Calculated properties

SnGeSi4 [I-4m2], neutral Si vacancy (next to 2 Ge and 2 Si), 30-atom cell by HSE06 hybrid DFT => theoretical energy gap between occupied and unoccupied states 0.000 eV
Zr2TiRh3 [Immm], (001) surface, 21.9 Å film by DFT-LDA => workfunction 4.06 eV
(001) La3PAs2 surface [Immm], 12.9-Å-thick slab by BEEF-vdW => average DOS within approximately ±0.2 eV of the Fermi level 0.211 states/eV per atom
(100) Cs2CaCl2I2 surface [I4/mmm], 10.8-Å-thick slab by HSE06 hybrid DFT => γ_surf 0.17 J m-2